Calculated properties

r²SCAN+U run on EuHfS₃ (space group Pnma) finished: largest spin-wave velocity = 0.15 km s⁻¹